According to optB88-vdW//rev-vdW-DF2, the reaction Rh(acac)(CO)2* → Rh(acac)(CO)* + CO* on Rh(211) precovered with 1.7 acac per nm² (1.78 nm² cell, acac: acetylacetonate) (remark: the same calculation in rev-vdW-DF2 missed its lab check on clean surfaces' barriers) has a transition-state energy relative to the adsorbed reactant of 0.60 eV.

According to RPBE//rev-vdW-DF2, the reaction SiH₂N(C(CH₃)(NCH₃))(CH₃)* ⟶ SiHN(C(CH₃)(NCH₃))(CH₃)* + H* on a NiSi(010) slab terminated by Ni and Si (cell axes ordered b < a < c) (remark: the surface itself rearranges; the saddle is mainly another motion than the bond's breaking) has a transition-state energy relative to the adsorbed reactant of 0.04 eV.

At the rev-vdW-DF2 level, *N₂O → *N₂ + *O on C₆H₆*-precovered Mo(110), 1.7 C₆H₆* nm⁻² (1.75 nm² surface supercell) (remark: this method missed its lab check on clean surfaces' barriers; an adsorbed state may be short-lived; it may split as it lands) shows a transition-state energy relative to the adsorbed reactant of 0.03 eV.

According to r2SCAN+rVV10//rev-vdW-DF2, the reaction AlH(iPr-amd)* → Al(iPr-amd)* + H* on Al-terminated NiAl(100) (iPr-amd: N,N'-diisopropylacetamidinate) (remark: the same calculation in rev-vdW-DF2 missed its lab check) has a transition-state energy relative to the adsorbed reactant of 1.29 eV.

At the rev-vdW-DF2 level, the elementary step Ta(CH₃)(NH)Cl(ad) → Ta(NH)Cl(ad) + CH₃(ad) on ε-TaN(101̄1) terminated by N atoms (remark: this method missed its lab check) shows a transition-state energy relative to the adsorbed reactant of 0.89 eV.

At the rev-vdW-DF2 level, the elementary step HCOOH* → HCOO* + H* on the Ru(101̄5) surface precovered by 1.2 chd nm⁻² (1.69 nm² cell, chd: 1,3-cyclohexadiene) (remark: this method missed its lab check on clean surfaces' barriers) shows a transition-state energy relative to the adsorbed reactant of 0.32 eV and an activation energy of the reverse reaction from the separately adsorbed products of 1.59 eV.

According to optB88-vdW//rev-vdW-DF2, the reaction Al(CH3CH(CH2)CH3)(hfac)* → Al(hfac)* + CH3CH(CH2)CH3* on Al/Cu-terminated θ-CuAl2(101) (hfac: hexafluoroacetylacetonate) (remark: the same calculation in rev-vdW-DF2 missed its lab check) has a transition-state energy relative to the adsorbed reactant of 0.93 eV.

According to optB88-vdW//rev-vdW-DF2, *NH₃ → *NH₂ + *H over Ir(100) (remark: the same calculation in rev-vdW-DF2 missed its lab check) has a transition-state energy relative to the adsorbed reactant of 1.11 eV and a TS energy vs. gas-phase reactant of -0.25 eV.

At the optB88-vdW//rev-vdW-DF2 level, the reaction Ru(CO)₄* → Ru(CO)₃* + CO* on Ru/Si-terminated CsCl-type RuSi(110) precovered with 14.4 Si per nm² (0.97 nm² surface supercell) (remark: the same calculation in rev-vdW-DF2 missed its lab check on clean surfaces' barriers; an adsorbed state may be short-lived) shows a transition-state energy relative to the adsorbed reactant of 0.37 eV.

According to RPBE//rev-vdW-DF2, the reaction AlCpCl2* → AlCl2* + (Cp)* on Al/Ru-terminated RuAl(110) (remark: an adsorbate's ring lies on the surface, and has nearly left its metal) has a transition-state energy relative to the adsorbed reactant of 0.35 eV.

At the optB88-vdW//rev-vdW-DF2 level, the reaction Mo(CH3NCH2)(N(CH3)2)3* → Mo(N(CH3)2)3* + CH3NCH2* on Mo/Si-terminated tetragonal MoSi2(110) (remark: the same calculation in rev-vdW-DF2 missed its lab check) shows a transition-state energy relative to the adsorbed reactant of 0.94 eV.

At the RPBE//rev-vdW-DF2 level, the reaction CH2NH2* → CHNH2* + H* on Si-terminated Mo5Si3(110) shows a transition-state energy relative to the adsorbed reactant of 0.98 eV.

According to RPBE//rev-vdW-DF2, the reaction H2* → 2 H* on Al-terminated Al3Ta(110) precovered with 8.6 Cl per nm² (1.4 nm² cell) (remark: the surface itself rearranges; the layer has a lower arrangement that the search missed; may include a further rebuilding of the surface; the saddle is mainly another motion than the bond's breaking) has a transition-state energy relative to the adsorbed reactant of 0.97 eV.

According to rev-vdW-DF2, the reaction Zr(CH2)* → Zr* + CH2* on Al-terminated D023-ZrAl3(110) (remark: this method missed its lab check) has a transition-state energy relative to the adsorbed reactant of 0.91 eV.

According to r2SCAN+rVV10//rev-vdW-DF2, SiClF₃(a) → SiF₃(a) + Cl(a) on CoSi₂(110)-Co/Si (remark: the same calculation in rev-vdW-DF2 missed its lab check) has a transition-state energy relative to the adsorbed reactant of 0.59 eV and a TS energy vs. gas-phase reactant of 0.21 eV.

According to r2SCAN+rVV10//rev-vdW-DF2, the reaction Ti(N(CH3)2)2Cl2* → Ti(N(CH3)2)2Cl* + Cl* on Al-terminated Al3Ti(110) precovered with 8.6 Cl per nm² (1.4 nm² cell) (remark: the same calculation in rev-vdW-DF2 missed its lab check on clean surfaces' barriers; the surface itself rearranges; the layer rearranges into a higher form than its reference, and a lower one may exist; may include a further rebuilding of the surface; the layer is metastable; only an estimate, as no saddle converged) has a transition-state energy relative to the adsorbed reactant of 1.58 eV and a TS energy vs. gas-phase reactant of 0.90 eV.

According to optB88-vdW//rev-vdW-DF2, SiH₄* → SiH₃* + H* on the Si-terminated TaSi₂(101̄2) surface with 7.9 CH₃/nm² preadsorbed (1.53 nm² surface supercell) (remark: the same calculation in rev-vdW-DF2 missed its lab check on clean surfaces' barriers; the surface itself rearranges; the layer rearranges into a higher form than its reference, and a lower one may exist; it may split as it lands; the layer has a lower arrangement that the search missed) has a transition-state energy relative to the adsorbed reactant of 0.22 eV.

At the RPBE//rev-vdW-DF2 level, the reaction Ni(EtCp)2* → Ni(cyclo[C(CHCH3)CHCHCHCH])(EtCp)* + H* on Al-terminated Ni2Al3(10-11) shows a transition-state energy relative to the adsorbed reactant of 1.17 eV and a TS energy vs. gas-phase reactant of 0.49 eV.

According to r2SCAN+rVV10//rev-vdW-DF2, dissociation of adsorbed MoO into adsorbed Mo and O on Si-terminated Mo₃Si(110) precovered with 14.8 Si per nm² (1.35 nm² surface supercell) (remark: the same calculation in rev-vdW-DF2 missed its lab check on clean surfaces' barriers; the surface itself rearranges; an adsorbed state may be short-lived; the layer has a lower arrangement that the search missed; the barrier may be too high, as the path starts above the reactants' lowest state; the saddle has no imaginary mode on a rigid slab; a lower path, on which other bonds change too, may exist) has a transition-state energy relative to the adsorbed reactant of 0.67 eV.

At the RPBE//rev-vdW-DF2 level, the reaction Hf(N(CH₃)₂)4(NH₂)* = Hf(N(CH₃)₂)4* + NH₂* on the HfN(100) surface terminated by Hf/N shows a transition-state energy relative to the adsorbed reactant of 0.94 eV.

At the r2SCAN+rVV10//rev-vdW-DF2 level, the reaction SiH3CH3* → CH3* + SiH3* on Si-terminated NiSi2(111) precovered with 1.7 PF3 per nm² (1.15 nm² cell) (remark: the same calculation in rev-vdW-DF2 missed its lab check on clean surfaces' barriers) shows a transition-state energy relative to the adsorbed reactant of 1.61 eV and a TS energy vs. gas-phase reactant of 1.30 eV.

According to rev-vdW-DF2, the dissociation of adsorbed SiH₃CH₃ into adsorbed SiH₂CH₃ and H on the F-covered, Si-terminated NbSi₂(101̄2) surface (16.3 F nm⁻²) (1.53 nm² surface supercell) (remark: this method missed its lab check on clean surfaces' barriers; the surface itself rearranges; it may split as it lands; the layer has a lower arrangement that the search missed; the layer rearranges into a higher form than its reference, and a lower one may exist; may include a further rebuilding of the surface) has a transition-state energy relative to the adsorbed reactant of 1.53 eV.